[r²SCAN on HSE06 geometries] 4H-SiC [P6_3mc], N–N defect pair (N_{C}–N_{i}), 4H polytype, charge +1, spin 1/2, on the quasi-cubic site of C, about Cs symmetry, nucleus: C with 4 Si at 1.85 to 1.89 Å, 2.77 Å from the atom with the most spin, mean of 2 alike: spin-up minus spin-down electron count in the atom's Voronoi cell = 0.025 electrons
[r²SCAN on HSE06 geometries] Si-I, Se–vacancy defect pair (Se_{Si}–V_{Si}), charge +1, spin 1/2, about Cs symmetry, nucleus: Si with 4 Si at 2.35 to 2.36 Å, 5.92 Å from the atom with the most spin, mean of 2 alike: spin-up minus spin-down electron count in the atom's Voronoi cell = 0.016 electrons